Calculated properties

| formula | system | functional | ionization potential [eV] |
|---|---|---|---|
| chalcopyrite-ordered In0.5Ga0.5As | (101) face, top layer half a layer of As, then In, from the bulk band edges | r2SCAN+rVV10 | 4.84 |